Calculated properties

r2SCAN+rVV10 run on polar Pca2₁ Hf0.75Zr0.25O2 containing Gd on 12.5% of cation sites together with compensating O-site vacancies on 3.12% of O sites, zero stress, single Hf21Zr7Gd4O62 SQS, lowest-energy unconstrained switching path found, 32 f.u. reversed (remark: not checked against measurements; its saddle is one of uniform reversal) finished: activation barrier for ferroelectric switching = 37.3 meV per formula unit
PBEsol on r2SCAN geometries run on Ni2Al3 [P-3m1, No. 164], vacancy-assisted calcium migration, at an Al lattice site with a paired Al vacancy, rich limits bounded by the pure elements or by spontaneously forming vacancies, no competing compounds included (remark: the same calculation in r2SCAN missed its lab check; diffusion in real samples may be far faster) finished: activation energy for diffusion including vacancy formation in the nickel-rich limit = 2.57 eV, activation energy for diffusion including vacancy formation in the aluminum-rich limit = 3.60 eV
HSE06-D3(BJ)//r2SCAN+rVV10 run on H-covered GaN(000-1) surface, reaction NH2(g) + H* → NH3(g) (abstraction by a radical) at a surface N atom, θ_H = 0.75 ML, cell area 1.05 nm² (remark: r2SCAN+rVV10 missed its lab check on barriers) finished: activation energy with respect to the adsorbed reactant = 0.52 eV, transition state energy with respect to the isolated reactants = 0.04 eV, reverse activation barrier measured from the adsorbed final state = 0.52 eV, overall activation energy, largest rise from any state to a later one, with desorption included = 0.52 eV
r2SCAN run on 4H-SiC [P63mc], B on Si's site next to vanadium (V, which isn't a vacancy) on Si's site, in its lowest form at each charge (remark: not checked against measurements) finished: P_min (q = 0), lowest principal value of the elastic dipole tensor Pij (P > 0 for expansion) = -7.7 eV, second-largest principal component of the elastic dipole tensor for charge state 0 (positive if the defect expands the lattice) = -6.1 eV, largest principal value of the elastic dipole tensor in charge state 0 (positive for lattice expansion) = -5.0 eV
r2SCAN+rVV10 with HSE06 band edges run on rock-salt lead sulfide, platinum substitutional on lead (PtPb) (remark: a charge may not be stable; this method missed its lab check) finished: most positive stable charge state = 2 e
a collision-limit estimate on CCSD(T)//PBE0-D3(BJ) with Lindemann falloff run on gas-phase reaction Cu(Me-amd) → Cu + Me-amd, Me-amd: N,N'-dimethylacetamidinate (remark: not checked against measurements; the program warned about an electronic state) finished: decadic logarithm of the maximum rate coefficient in s⁻¹ at 300 °C in 100 Pa of N2 = -8.9
r2SCAN+rVV10 run on a (111) superlattice of perovskite BaTiO3 and CaTiO3, 2 and 2 cation planes in turn, stress-free, space group R3 (remark: not checked against measurements) finished: effective coordination number of Ca = 8.4, largest calcium shift from the ideal position = 0.26 angstrom, average Ti bond length = 1.949 angstrom, smallest nearest-neighbor distance around Ti = 1.870 angstrom, effective coordination number of Ti = 5.5, largest titanium shift from the ideal position = 0.22 angstrom
G0W0@ωB97X-D3(BJ)//ωB97X-D3(BJ) run on gaseous MoMeF5, name: pentafluoro(methyl)molybdenum (remark: not checked against measurements) finished: BE of occupied level 7 (levels counted from the highest, degeneracies grouped) = 15.9 eV, BE of occupied level 8 (levels counted from the highest, degeneracies grouped) = 16.1 eV, BE of occupied level 9 (levels counted from the highest, degeneracies grouped) = 16.5 eV, BE of occupied level 10 (levels counted from the highest, degeneracies grouped) = 17.7 eV, BE of occupied level 11 (levels counted from the highest, degeneracies grouped) = 18.2 eV, BE of occupied level 12 (levels counted from the highest, degeneracies grouped) = 18.3 eV